r²SCAN ΔSCF gives an O atom (neighbours Ga at 1.87 Å (which has 4 O), Ga at 1.95 Å (4 O), Zn at 2.07 Å (4 O), Zn at 2.16 Å (4 O); 2.89 Å from the defect) at an O vacancy (charge +2; the missing O was bonded to 3 Zn; nearest metals Zn at 2.1 Å, Zn at 2.7 Å, Zn at 2.7 Å, Ga at 3.2 Å and Zn at 3.3 Å) in amorphous Ga-Zn oxide (Ga:Zn = 1:2) (remark: not checked against measurements; a learned potential made the glass; includes a lasting rearrangement of the glass; without the cell's charged background, about 0.2 eV higher per unit of positive charge) an O 1s BE shift vs. mean O BE of the defect-free film of 0.68 eV.